First-principles data

calcium-doped zinc blende Zn0.67Mg0.33O, 16.7 at.% on the cation sublattice (fully relaxed Zn24Mg16Ca8O48 supercell, one special quasi-random structure) was studied in HSE06 on r²SCAN+rVV10 geometries (remark: not checked against measurements), where its VBM position with the wurtzite VBM as zero, anion-aligned equals 0.03 eV and its ΔEc relative to wurtzite (anion-aligned) equals -0.11 eV.
Within ωB97M-V/SMD//B3LYP-D4, NH3-assisted hydrolysis of the Si–N bond in the silicon nitride cluster model Si(NHSiH3)2(NH2)-NHSiH3 in aqueous solution (associative pathway, 3 additional explicit waters, etchant concentration 1 mol/L) (remark: this method missed its lab check) is found to have an electronic energy change on forming the reactant complex from the isolated reactants of -42.4 kJ mol⁻¹, an electronic energy change from the isolated reactants to the first TS (silicon–oxygen bond formation and hydrogen transfer) of -5.2 kJ mol⁻¹, an electronic energy change from the separated reactants to the first intermediate (adduct) of -18.1 kJ mol⁻¹, an electronic energy ΔE of the second TS (transfer of H) measured from the separated reactants of -3.5 kJ mol⁻¹, an electronic energy of the second intermediate (adduct) relative to the isolated reactants of -71.2 kJ mol⁻¹ and an electronic energy of TS3 (H transfer) relative to the separated reactants of -7.3 kJ mol⁻¹.
An In atom (bonded to 5 O; 3.57 Å from the defect) at interstitial H (charge -1; as a hydroxyl; nearest metals In at 2.6 Å, In at 2.6 Å, In at 2.7 Å, In at 2.8 Å and In at 3.1 Å) in a-In–Ga–Zn–O with cation ratio In:Ga:Zn = 10:1:1 was studied in LAK on r²SCAN geometries (remark: such values missed their lab check, which had only other elements; a learned potential made the glass; it may ionize in a larger cell; metals trap two of the electrons, and in HSE06 such forms are almost never as stable as charge +1), where its ¹¹⁵In nuclear quadrupole coupling constant (C_Q) equals 199 MHz.
A vacancy of Hf next to a vacancy of O in monoclinic HfO2 (P21/c) (on the O site with 3 Hf neighbours at a mean 2.08 Å, net spin 1 μB at charge -1 and 0 μB at charge -2) was studied in HISS (remark: one charge is never the lowest (negative U); such values missed their lab check), where its classical (Franck-Condon) emission energy for radiative electron capture at charge -1 equals 2.68 eV and its vertical electron photoionization energy of the defect in charge state -2 equals 6.11 eV.
Within PBEsol on HSE06 geometries, a complex of nitrogen on a lattice site and magnesium on a lattice site in cubic diamond (C) (charge +1, spin 1, about C3v symmetry, nucleus: N with 3 C at 1.49 Å and 1 Mg at 1.80 Å, part of the defect, 3.02 Å from the atom with the most spin) is found to have an isotropic ¹⁴N hfcc of -1.01 MHz, a nitrogen-14 anisotropic hyperfine parameter (A∥ − a)/2 of -0.02 MHz, a ¹⁴N NQCC of -6.63 MHz and a site spin magnetisation (Voronoi-cell integration) of 0.002 electrons.
Within rev-vdW-DF2//r²SCAN+rVV10, the reaction SiH2Cl2(g) + H* → SiH2Cl* + HCl(g) (exchange with a surface group; the molecule's Cl atom bonds to the surface group's H atom, and the rest of the molecule stays on the surface) at a surface N atom on AlN (000-1) surface, H-covered (H on three of every four top atoms, 1.00 nm² cell) (remark: not checked against measurements; a higher saddle may lie on the way) is found to have an activation energy from the adsorbed state of 3.07 eV, an ETS relative to the separated reactants of 1.57 eV and a reverse activation barrier Ea,r with respect to the adsorbed products of 1.68 eV.
The reaction O-H* + Zr(NMe2)4 → O-Zr(NMe2)3* + HNMe2 (first ligand exchange) on Ge(100)-(2×1) with each dimer carrying OH on one atom and H on the other, OH always on the same side of the row (surface supercell of 1.28 nm²) was studied in r²SCAN+rVV10 (remark: this method missed its lab check on barriers; no saddle was found; the barrier from the intact adsorbed state is unknown), where its activation barrier from the start of the path equals 0.00 eV and its overall energy barrier including desorption (largest rise from any state to a later one) equals 0.96 eV.
Within rev-vdW-DF2, the surface step H2* → 2 H* over mixed Al/Ir-terminated IrAl(110) carrying 8.8 Cl per nm² (A = 1.02 nm²) (remark: this method missed its lab check on clean surfaces' barriers; the barrier may be too low, as DFT didn't follow the whole path) is found to have an ETS − EIS, with the adsorbed reactant as initial state of 1.59 eV and an ETS relative to the gas-phase reactant of 1.53 eV.
Within PBEsol on HSE06 geometries, a complex of zinc at the aluminum position and chlorine at the oxygen position in α-Al2O3 (charge +1, spin 1/2, about C1 symmetry, nucleus: Al with 5 O at 1.78 to 2.03 Å and 1 Cl at 2.25 Å, 2.03 Å from the atom with the most spin) (remark: the sign means little, as η is near 1) is found to have an aluminum-27 nuclear quadrupole coupling eQV_zz/h of 4.58 MHz.
Within r²SCAN+rVV10 on rev-vdW-DF2 geometries, an ordered monolayer of the phosphonic acid C4H11O3P (R-PO(OH)2 → RPO3H* + ½ H2, R = butyl) on bare WC(0001), ending in W (remark: not checked against measurements; a small difference, which magnifies errors) is found to have an incremental reaction energy per added molecule (3.42 → 3.90 nm⁻², negative if exothermic) of -4.2 eV and an incremental reaction energy per added molecule (3.90 → 4.55 nm⁻², negative if exothermic) of -4.4 eV.
Within harmonic transition-state theory on optB88-vdW//rev-vdW-DF2, the reaction Sc(N(CH3)2)3* + H* → Sc(N(CH3)2)2* + HN(CH3)2* on Al/Sc-terminated Al3Sc(111) precovered with 10.3 H per nm² (A = 2.03 nm²) (remark: the same calculation in rev-vdW-DF2 missed its lab check on clean surfaces' barriers; the surface itself rearranges; the barrier may be too low, as DFT didn't follow the whole path; DFT didn't follow the whole path; may be too fast, as any rise to the separated fragments isn't counted) is found to have a log10 of the forward rate constant in s⁻¹ at 200 °C, per site at unit coverages of 2.7, a log10 of the forward rate constant in s⁻¹ at 300 °C, per site at unit coverages of 4.5 and a log10 of the forward rate constant in s⁻¹ at 400 °C, per site at unit coverages of 5.8.
The band of the antisymmetric C-H stretch of CH3 bonded to N (10 modes per cell) at the reacting site after the step Ti(NMe2)4 → Ti(NMe2)3* + NMe2* on adsorbate-free Ru(0001) (simulation cell of 1.0 nm²) was studied in r²SCAN+rVV10 (remark: the product may have lower forms), where its average length of the bonds undergoing the stretching vibration equals 1.101 Å and its Cartesian IFC between the bonded atoms in the bond direction equals 27.6 eV/Å².
Within rev-vdW-DF2, the band of the bend of OH bonded to Ga and In (the lower in wavenumber of 2 such; one mode per cell) at the reacting site before the step O-GaMe2* + H2O → O-GaMe(OH)* + CH4 (earlier: GaMe3 binds at O-H and loses Me as CH4) on a-InGaZnO4 terminated by OH at an areal density of 6.9 nm⁻² (simulation cell of 1.2 nm²) (remark: not checked against measurements; one small patch, and a learned potential made the glass) is found to have an IR intensity per cell with the field normal to the surface of 0.8 km/mol.
Within rev-vdW-DF2, an ordered monolayer of the phosphonic acid C18H39O3P (R-PO(OH)2 → RPO3* + H2, R = octadecyl) on bare Ta(110) substrate (molecular coverage 3.72 nm⁻², 2 per periodic cell) is found to have a tail gauche bond count of 0 per cell, an average number of bonds to the surface of 5 per molecule and a mean bonding distance between oxygen in the molecule and tantalum in the surface of 2.25 Å.
An In atom (bonded to 4 O; to 5 O without the defect; 3.33 Å from the defect) at interstitial H (charge -1; as a hydroxyl; nearest metals In at 2.6 Å, In at 3.0 Å, In at 3.0 Å, In at 3.3 Å and In at 3.3 Å) in amorphous InZnO_x (In/Zn = 5/1) was studied in r2SCAN (remark: not checked against measurements; a learned potential made the glass; the structure isn't a minimum in HSE06; it may ionize in a larger cell; metals trap two of the electrons, and in HSE06 such forms are almost never as stable as charge +1; includes a lasting rearrangement of the glass; without the cell's charged background, about 0.2 eV higher per unit of positive charge; with the core hole its sign may differ), where its initial-state ΔBE(In 1s) vs. the In mean in the defect-free film equals 0.17 eV and its defect-induced initial-state shift in the In 1s binding energy of the same atom equals 0.28 eV.
An In atom (with a share of the trapped electrons; neighbours O at 2.20, 2.26, 2.35, 2.48 and 2.64 Å; nearest metal In at 3.08 Å; 2.53 Å from the defect) at interstitial H (charge -1; as a hydroxyl; nearest metals Ga at 2.3 Å, Ga at 2.5 Å, In at 2.5 Å, Ga at 2.9 Å and In at 3.0 Å) in amorphous InGaO_x (In/Ga = 1/2) was studied in LAK on r²SCAN geometries (remark: such values missed their lab check, which had only other elements; a learned potential made the glass; metals trap two of the electrons, and in HSE06 such forms are almost never as stable as charge +1; includes a lasting rearrangement of the glass), where its ¹¹⁵In nuclear quadrupole coupling constant (C_Q) equals -338 MHz and its electric field gradient asymmetry parameter equals 0.51.
the gas-phase dissociative electron attachment e⁻ + MnEt(CO)5 → MnEt(CO)4⁻ (rearranged) + CO was studied in r²SCAN-D4//ωB97X-D3(BJ) (remark: not checked against measurements), where its 0 K thermochemical threshold energy equals -0.60 eV.
Within DD-r²SCAN + one-dimensional multiphonon theory with HSE06 coupling, C on Si's site next to Cl on C's site in 4H-SiC (P63mc) (on the hexagonal site of C and the quasi-cubic site of Si, net spin 1 μB at charge 0 and 0 μB at charge -1) (remark: the same atoms are lower as another defect; depends on the cell's size; such values missed their lab check badly, and real capture can be far faster) is found to have a direct multiphonon electron capture cross-section at 300 K, charge state 0 of 3.3e-14 cm².
a single Na adatom on monolayer WS2 was studied in r²SCAN+rVV10, where its shortest distance to an S atom at the transition state of the lowest-barrier hop equals 2.74 Å, its height above the topmost atom of the clean surface at the saddle point of the lowest-barrier hop equals 2.24 Å, its q_Bader at the saddle point of the easiest hop equals 0.79 e and its abs(ms) of the adatom from Hirshfeld partitioning, saddle point of the lowest-barrier hop equals 0.16 μB.
Within r2SCAN, Os on Ti's site in tetragonal SrTiO3 (I4/mcm) (net spin 3 μB at charge +1 and 2 μB at charge 0) (remark: depends on the cell's size; may include a distortion of the host itself) is found to have a ΔQ in the one-dimensional configuration coordinate diagram (+1/0) of 1.84 amu^½ Å and a maximum atomic displacement between charge states +1 and 0 of 0.08 Å.
Within PBE0-D3(BJ)//ωB97X-D3(BJ), the gas-phase dissociative ionization e⁻ + MoO2(NMe2)2 → MoO2(NMe2) + NMe2⁺ (rearranged) + 2 e⁻ (remark: not checked against measurements) is found to have a 0 K thermochemical threshold energy of 9.18 eV.
Within ωB97M-V//r²SCAN+rVV10, the reaction NH3(g) + CH3* → NH2* + CH4(g) (exchange with a surface group; the molecule's H atom bonds to the surface group's C atom, and the rest of the molecule stays on the surface) at a surface Ga atom on GaN (0001) (otherwise H-covered, in-plane strain: −1.5%) (θ(H) = 3/4, H adsorbed on a neighbouring Ga atom, in-plane cell area 1.02 nm²) (remark: not checked against measurements) is found to have an adsorption energy before reaction (negative if bound) of -1.99 eV, an E_rxn (separated products vs. separated reactants) of -0.76 eV and an energy of reaction from isolated reactants to adsorbed products, before any product desorbs of -0.66 eV.
Within PBEsol (partly with r²SCAN force constants) + T-matrix and Boltzmann transport, silicon at the oxygen position in bixbyite In2O3 (Ia-3, #206) (q = +4, Si relaxed into a vacancy–Si_i-like complex, phonon–electron scattering omitted, n_def = 1 × 10^20 cm^-3) (remark: the same calculation in r2SCAN missed its lab check on dopants that give free carriers) is found to have a lattice thermal conductivity κL at 300 K in the mass-only approximation for defect scattering of 12.8 W m-1 K-1.
Within one-shot HSE06 on r²SCAN+rVV10 orbitals and geometries, a substrate-free ultrathin film of anatase-type TiO2 (parent space group I41/amd, (101) orientation, 6 cation layers) (2×1 supercell, non-passivated, 2 Sc_Ti and 1 V_O in each 39 Å² cell, dopants placed in the interior (middle) layers) (remark: not checked against measurements; one-shot gaps come out too wide in this compound; the k-mesh can miss a band edge) is found to have an electron affinity referenced to the higher of the slab's two vacuum levels of 4.14 eV, an electron affinity of the surface with the lower vacuum level of 3.87 eV and a calculated Eg (counting any surface states) of 4.32 eV.
An O atom (bonded to 2 In, 1 Ga and 1 Zn; 3.28 Å from the defect) at interstitial H (charge +1; as a hydroxyl; nearest metals In at 2.6 Å, In at 2.7 Å, In at 2.8 Å, In at 2.9 Å and Ga at 3.1 Å) in a-In–Ga–Zn–O with cation ratio In:Ga:Zn = 4:2:3 was studied in r2SCAN (remark: such values missed their lab check; a learned potential made the glass), where its ¹⁷O quadrupole coupling constant (C_Q) equals 1.33 MHz and its electric field gradient asymmetry parameter equals 0.29.
the reaction Ni(CH2CHCH2)2* → Ni(CH2CHCH2)* + CH2CHCH2* on Si-terminated NiSi2(111) precovered with 7.8 H per nm² (1.15 nm² cell) was studied in r²SCAN+rVV10//rev-vdW-DF2 (remark: the same calculation in rev-vdW-DF2 missed its lab check on clean surfaces' barriers; the layer rearranges into a higher form than its reference, and a lower one may exist), where its ETS − EIS, with the adsorbed reactant as initial state equals 0.32 eV.
Iron at the hafnium position in hafnon (HfSiO4) (charge -1, spin 5/2, about D2d symmetry, nucleus: Hf with 8 O at 2.06 to 2.28 Å, 3.56 Å from the atom with the most spin, mean of 4 alike) was studied in PBEsol on HSE06 geometries, where its site spin magnetisation (Voronoi-cell integration) equals 0.004 electrons.
An O atom (neighbours Zn at 1.98 Å (which has 4 O), Zn at 1.99 Å (4 O), Zn at 2.01 Å (4 O), In at 2.18 Å (3 O); 1.54 Å from the defect) at an O vacancy (charge 0; the missing O was bonded to 1 In, 1 Ga and 2 Zn; nearest metals In at 1.6 Å, Ga at 1.9 Å, Zn at 2.1 Å, Zn at 2.1 Å and Zn at 3.5 Å) in a-In–Ga–Zn–O with cation ratio In:Ga:Zn = 1:3:6 was studied in r2SCAN (remark: not checked against measurements; a learned potential made the glass; with the core hole its sign may differ), where its initial-state ΔBE(O 1s) vs. the O mean in the defect-free film equals 0.30 eV and its defect-induced initial-state shift in the O 1s binding energy of the same atom equals 0.55 eV.
An O atom (bonded to 1 In and 3 Zn; to 4 Zn without the defect; 3.56 Å from the defect) at interstitial H (charge -1; as a hydroxyl; nearest metals Zn at 2.3 Å, Zn at 2.3 Å, Zn at 2.5 Å, Zn at 2.5 Å and In at 2.6 Å) in amorphous InZnO_x (In/Zn = 1/5) was studied in LAK on r²SCAN geometries (remark: such values missed their lab check; a learned potential made the glass; it may ionize in a larger cell; metals trap two of the electrons, and in HSE06 such forms are almost never as stable as charge +1), where its ¹⁷O quadrupole coupling constant (C_Q) equals 2.98 MHz.
perovskite SrZrO3 with 2 Nb for Zr and 1 Sr vacancy in 8 formula units (lowest arrangement found, stress-free, space group P1, pseudocubic axes a ≤ b ≤ c) was studied in r²SCAN+rVV10 (remark: not checked against measurements; includes local shifts around the defects), where its average Zr polar off-centering along a equals 0.005 Å, its average Zr polar off-centering along b equals 0.009 Å and its c component of the average Zr polar displacement equals 0.027 Å.
A Ga atom (with a share of the trapped electrons; neighbours O at 1.86, 1.88 and 2.13 Å; nearest metal Ga at 2.58 Å; 1.56 Å from the defect) at an O vacancy holding one H (charge -1; as H on metal; the missing O was bonded to 1 In and 2 Ga; nearest metals Ga at 1.6 Å, Ga at 1.6 Å, In at 2.3 Å, In at 3.4 Å and Ga at 3.6 Å) in amorphous InGaO_x (In/Ga = 1/1) was studied in r²SCAN ΔSCF (remark: not checked against measurements; a learned potential made the glass; metals trap two of the electrons, and in HSE06 such forms are almost never as stable as charge +1; without the cell's charged background, about 0.2 eV higher per unit of positive charge), where its Ga 2p XPS binding energy shift vs. the mean over Ga atoms in the defect-free film equals -0.26 eV.
Within HSE06 on r²SCAN geometries, an O atom (bonded to 1 In, 1 Ga and 2 Zn; 2.68 Å from the defect) at interstitial H (charge -1; as H on metal; nearest metals Ga at 1.6 Å, Zn at 2.6 Å, Ga at 2.8 Å, Zn at 2.9 Å and In at 3.0 Å) in a-In–Ga–Zn–O with cation ratio In:Ga:Zn = 1:2:1 (remark: such values missed their lab check; a learned potential made the glass; usually not the lowest form at this charge; includes a lasting rearrangement of the glass) is found to have a ¹⁷O quadrupole coupling constant (C_Q) of -3.15 MHz.